According to r²SCAN+rVV10, a polar Pca2_1 ZrO2(001) slab between the (111) faces of two iridium electrodes shorted together (8 cation layers, mismatch taken up by straining the fcc Ir, abrupt interfaces, no domain walls, P = 0 taken at cubic fluorite) (remark: not checked against measurements) has a minimum principal strain of the electrode matched to the film (tensile positive) of -6.2 % and a higher principal misfit strain in the electrode fitted to the film (+ tensile, − compressive) of 2.4 %.